La₃Mg₄Ge₄ (lanthanum magnesium germanide) (#71) was studied in r²SCAN, where its average partial charge on lanthanum by Bader partitioning equals 1.30 e, its average partial charge on magnesium by Bader partitioning equals 1.33 e and its average partial charge on germanium by Bader partitioning equals -2.30 e.
Sr₂Cu₄ZnGe₃ (strontium copper zinc germanide) (#115) was studied in r²SCAN, where its average partial charge on strontium by Bader partitioning equals 1.37 e, its average partial charge on copper by Bader partitioning equals -0.28 e, its average partial charge on zinc by Bader partitioning equals 0.05 e and its average partial charge on germanium by Bader partitioning equals -0.55 e.
Within r²SCAN+rVV10, Fr8Sb2Te (Immm) is found to have an average partial charge on francium by Bader partitioning of 0.64 e, an average partial charge on antimony by Bader partitioning of -1.83 e and an average partial charge on tellurium by Bader partitioning of -1.46 e.
the Mg-Ag-Al compound Mg₈AgAl₂ (#71) was studied in r²SCAN, where its average partial charge on magnesium by Bader partitioning equals 1.37 e, its average partial charge on silver by Bader partitioning equals -3.84 e and its average partial charge on aluminum by Bader partitioning equals -3.55 e.
Within r²SCAN, Ba2SrGe2 (P4/mbm) is found to have an average partial charge on barium by Bader partitioning of 1.08 e, an average partial charge on strontium by Bader partitioning of 1.04 e and an average partial charge on germanium by Bader partitioning of -1.51 e.
RhPd9Pt2 (P4/mmm) was studied in r²SCAN, where its average partial charge on rhodium by Bader partitioning equals 0.13 e, its average partial charge on palladium by Bader partitioning equals 0.04 e and its average partial charge on platinum by Bader partitioning equals -0.24 e.
Within r²SCAN, the Cr-Fe-Ir compound CrFe₂Ir (#139) is found to have an average partial charge on chromium by Bader partitioning of 0.79 e, an average partial charge on iron by Bader partitioning of 0.30 e and an average partial charge on iridium by Bader partitioning of -1.38 e.
Ca₂CuIrO₆ (calcium copper iridium oxide) (#2) was studied in r²SCAN+U, where its average partial charge on calcium by Bader partitioning equals 1.61 e, its average partial charge on copper by Bader partitioning equals 1.24 e, its average partial charge on iridium by Bader partitioning equals 2.23 e and its average partial charge on oxygen by Bader partitioning equals -1.12 e.
Within r²SCAN, the Y-Ag-Al compound Y₃Ag₂Al₄ (#12) is found to have an average partial charge on yttrium by Bader partitioning of 1.58 e, an average partial charge on silver by Bader partitioning of -1.76 e and an average partial charge on aluminum by Bader partitioning of -0.31 e.
Within r²SCAN, Ba2Ag7In12 (P-6) is found to have an average partial charge on barium by Bader partitioning of 1.26 e, an average partial charge on silver by Bader partitioning of -0.56 e and an average partial charge on indium by Bader partitioning of 0.12 e.
Within r²SCAN, Hf6NiSn2 (P-62m) is found to have an average partial charge on hafnium by Bader partitioning of 0.93 e, an average partial charge on nickel by Bader partitioning of -2.17 e and an average partial charge on tin by Bader partitioning of -1.69 e.
Within r²SCAN, the Ta-V-W compound Ta₃V₈W (#156) is found to have an average partial charge on tantalum by Bader partitioning of 0.32 e, an average partial charge on vanadium by Bader partitioning of 0.00 e and an average partial charge on tungsten by Bader partitioning of -0.95 e.
Within r²SCAN+rVV10, In₂GaBr₃ (indium gallium bromide) (#71) is found to have an average partial charge on indium by Bader partitioning of 0.72 e, an average partial charge on gallium by Bader partitioning of 0.66 e and an average partial charge on bromine by Bader partitioning of -0.70 e.
Eu₃SbO₆ (#148) was studied in r²SCAN, where its average partial charge on europium by Bader partitioning equals 1.77 e, its average partial charge on antimony by Bader partitioning equals 3.00 e and its average partial charge on oxygen by Bader partitioning equals -1.38 e.
Within r²SCAN+rVV10, C₈H₁₄F₃PS (#2) is found to have an average partial charge on carbon by Bader partitioning of 0.01 e, an average partial charge on hydrogen by Bader partitioning of 0.03 e, an average partial charge on phosphorus by Bader partitioning of 2.53 e, an average partial charge on sulfur by Bader partitioning of -1.04 e and an average partial charge on fluorine by Bader partitioning of -0.67 e.
Within r²SCAN+U, Mg₁₄ZnNiO₁₆ (magnesium zinc nickel oxide) (#123) is found to have an average partial charge on magnesium by Bader partitioning of 1.74 e, an average partial charge on zinc by Bader partitioning of 1.30 e, an average partial charge on nickel by Bader partitioning of 1.25 e and an average partial charge on oxygen by Bader partitioning of -1.69 e.